[PBEsol] Ru3RhSn8 [P422]: density of states within about 0.4 eV of the Fermi energy = 0.571 states/eV per atom, shear modulus (VRH average) = 66.66 GPa, polycrystalline Young's modulus (Hill) = 171.5 GPa, highest Gamma-point phonon wavenumber of the calculated cell = 236.0 cm-1, enthalpy of mixing ΔH_mix from the I4/mcm end members RuSn2 and RhSn2 = -3.220 meV per atom, Poisson's ratio (Hill) = 0.286
[LDA] B2 ScCu: density of states within about 0.4 eV of the Fermi energy = 0.821 states/eV per atom
[LDA (VWN)] Mg6IrRh2Cu3 [C2/m], at 12 GPa: density of states within about 0.4 eV of the Fermi energy = 0.315 states/eV per atom
[LDA] Mg-La-Cu compound Mg3La2Cu [Pmm2]: density of states within about 0.4 eV of the Fermi energy = 0.889 states/eV per atom
[HSE06] manganese iron osmium silicide (Mn2FeOsSi8) [I4/mmm]: density of states within about 0.4 eV of the Fermi energy = 0.246 states/eV per atom, highest Gamma-point phonon wavenumber of the calculated cell = 546.9 cm-1
[PBEsol] Ti6HfSiC4 [P-6m2]: density of states within about 0.4 eV of the Fermi energy = 0.454 states/eV per atom, shear modulus (VRH average) = 109.9 GPa, polycrystalline Young's modulus (Hill) = 272.0 GPa, single-crystal elastic constant C11 = 358.9 GPa, single-crystal elastic constant C12 = 103.4 GPa, single-crystal elastic constant C13 = 84.42 GPa
[PBEsol] hafnium tantalum niobium carbide (HfTaNbC3) [P-3m1]: density of states within about 0.4 eV of the Fermi energy = 0.301 states/eV per atom, shear modulus (VRH average) = 223.1 GPa, polycrystalline Young's modulus (Hill) = 537.7 GPa, single-crystal elastic constant C11 = 591.3 GPa, single-crystal elastic constant C12 = 141.1 GPa, single-crystal elastic constant C13 = 180.2 GPa
[PBEsol] Ag-In compound Ag6In [C2/m]: density of states within about 0.4 eV of the Fermi energy = 0.277 states/eV per atom
[PBEsol] NiAu3Al8 [Pm-3m] (remark: doubtful): density of states within about 0.4 eV of the Fermi energy = 0.306 states/eV per atom
[PBEsol] calcium aluminum fluoride (Ca2AlF8) [C2/m], applied [100]–[010] shear of +3%: density of states within about 0.4 eV of the Fermi energy = 1.067 states/eV per atom, strain-induced change in total energy = 0.565 meV per atom, shear stress = 0.478 GPa
[WC] L12 Au3Cu: density of states within about 0.4 eV of the Fermi energy = 0.285 states/eV per atom
[r2SCAN] Sr-Mg-Ag-Al compound SrMgAg2Al2 [C2/m]: density of states within about 0.4 eV of the Fermi energy = 0.367 states/eV per atom, highest Gamma-point phonon wavenumber of the calculated cell = 288.1 cm-1
[HSE12] Mg-In compound MgIn3 [Fmmm]: density of states within about 0.4 eV of the Fermi energy = 0.354 states/eV per atom
[PBEsol] tantalum vanadium carbide (Ta3VC4) [Pm-3m]: density of states within about 0.4 eV of the Fermi energy = 0.435 states/eV per atom, shear modulus (VRH average) = 219.3 GPa, polycrystalline Young's modulus (Hill) = 540.4 GPa, highest Gamma-point phonon wavenumber of the calculated cell = 665.0 cm-1, enthalpy of mixing ΔH_mix from the Fm-3m end members TaC and VC = 33.20 meV per atom, Poisson's ratio (Hill) = 0.232
[r2SCAN+rVV10] Sn4Te5S [C2/m]: density of states within about 0.4 eV of the Fermi energy = 0.408 states/eV per atom, shear modulus (VRH average) = 14.59 GPa, polycrystalline Young's modulus (Hill) = 38.09 GPa, highest Gamma-point phonon wavenumber of the calculated cell = 179.5 cm-1, Poisson's ratio (Hill) = 0.306
[HISS] ZrNiB4 [Cmmm]: density of states within about 0.4 eV of the Fermi energy = 0.216 states/eV per atom
[LDA] magnesium lanthanum silver germanide (MgLaAgGe2) [F222]: density of states within about 0.4 eV of the Fermi energy = 0.435 states/eV per atom
[BLYP] ZrMo2N3 [P-6m2]: density of states within about 0.4 eV of the Fermi energy = 0.574 states/eV per atom
[LDA] nickel aluminum boride (Ni8Al3B) [P422]: density of states within about 0.4 eV of the Fermi energy = 0.678 states/eV per atom
[rVV10] Ti-Ta-Nb-Cu compound Ti2TaNbCu8 [C2/m], (010)-plane biaxial strain: +2%: density of states within about 0.4 eV of the Fermi energy = 0.458 states/eV per atom
[PBEsol] yttrium silver gold telluride (Y4AgAu3Te2) [Imm2]: density of states within about 0.4 eV of the Fermi energy = 0.831 states/eV per atom, highest Gamma-point phonon wavenumber of the calculated cell = 212.8 cm-1, enthalpy of mixing ΔH_mix from the P-6m2 end members Y2Ag2Te and Y2Au2Te = -6.162 meV per atom
[PBEsol] La-Pt-Al compound LaPt3Al2 [P6/mmm] (remark: doubtful): density of states within about 0.4 eV of the Fermi energy = 0.423 states/eV per atom
[HISS] Li-Pd-Cu compound LiPd2Cu9 [P-3m1]: density of states within about 0.4 eV of the Fermi energy = 0.198 states/eV per atom
[r2SCAN] iron monosulfide [P4/nmm]: density of states within about 0.4 eV of the Fermi energy = 0.576 states/eV per atom
[PBEsol] Hf4Ta3WSi4 [I-42m]: density of states within about 0.4 eV of the Fermi energy = 0.345 states/eV per atom, highest Gamma-point phonon wavenumber of the calculated cell = 373.2 cm-1
[SOGGA] Sr2Zn3CdGe2Si2 [C2]: density of states within about 0.4 eV of the Fermi energy = 0.244 states/eV per atom
[TM] Cr3Si-type Mo3Sn: density of states within about 0.4 eV of the Fermi energy = 0.584 states/eV per atom
[HISS] Mg2InRu3Ir3Sn3 [Imm2]: density of states within about 0.4 eV of the Fermi energy = 0.150 states/eV per atom, enthalpy of mixing ΔH_mix from the F-43m end members MgRuIrSn and InRuIrSn = -45.12 meV per atom
[PBEsol+SOC] WSn3S6Te2 [P3m1], cell parameters taken from WMo3S6Te2 (remark: doubtful): density of states within about 0.4 eV of the Fermi energy = 0.308 states/eV per atom
[HSE12] Y6InBiCO [F-43m]: density of states within about 0.4 eV of the Fermi energy = 0.479 states/eV per atom, shear modulus (VRH average) = 53.33 GPa, polycrystalline Young's modulus (Hill) = 132.2 GPa, highest Gamma-point phonon wavenumber of the calculated cell = 464.1 cm-1, enthalpy of mixing ΔH_mix from the Fm-3m end members Y6InBiO2 and Y6InBiC2 = -27.89 meV per atom, Poisson's ratio (Hill) = 0.239
[MS2] Ba-Ca-Ag-Sn compound BaCaAg2Sn2 [C2]: density of states within about 0.4 eV of the Fermi energy = 0.344 states/eV per atom
[PBEsol] Pd9InSb2 [P-3m1], +2.25% shear strain between [0001] and [1-100]: density of states within about 0.4 eV of the Fermi energy = 0.381 states/eV per atom, strain-induced change in total energy = 1.330 meV per atom, shear stress = 1.191 GPa